Calculated properties

formula  case  method  remark  result
α-cristobalite SiO2(101) with 4.9 single silanols per nm²  O atom (in C10H12HfLaO3; bonded to H, Hf and La) of the adsorbed product of the step Hf-O-H* + LaCp3 → Hf-O-La(C5H5)2* + CpH (earlier: HfCl4 binds at O-H and loses Cl as HCl, then H2O replaces the grafted group's Cl with OH, releasing HCl (three times)), coverage 0.61 per nm²  r2SCAN on r2SCAN+rVV10 geometries  the product may have lower forms  Bader atomic charge q(O) in the electronic ground state -1.29 e; Bader charge on O in the core-hole state, including the charge of the hole -0.83 e; gain in QTAIM electron population of the adsorbate due to the core hole (exaggerates the charge transfer) 0.15
low-density amorphous structure of InGaZnO₄ at 4.75 grams per cubic centimetre  O atom (bonded to 1 In and 2 Ga; 3.90 Å from the defect) at an O vacancy (charge +2; the missing O was bonded to 1 In and 1 Ga; nearest metals In at 2.4 Å, Ga at 2.5 Å, In at 3.0 Å, Ga at 3.3 Å and Zn at 3.3 Å)  r2SCAN  such values missed their lab check; a learned potential made the glass; includes a lasting rearrangement of the glass  ¹⁷O C_Q 5.44 MHz; quadrupolar asymmetry 0.34